Simulation summary

Formula & Case & Method & Remark & ¹¹⁵In quadrupole coupling C_Q (eQV_zz/h) [MHz] & η$_{Q}$ \\
\hline
low-density non-crystalline InGaZnO$_{4}$ (mass density 5.53 g/cm³) & In atom (bonded to 6 O; 3.89 Å from the defect) at an O vacancy holding one H (charge -1; as H on metal; the missing O was bonded to 2 In and 1 Zn; nearest metals Zn at 1.7 Å, In at 1.7 Å, In at 2.3 Å, Zn at 3.2 Å and In at 3.3 Å) & r²SCAN & such values missed their lab check, which had only other elements; a learned potential made the glass; metals trap two of the electrons, and in HSE06 such forms are almost never as stable as charge +1; the sign means little, as η is near 1 & 322 & 0.97 \\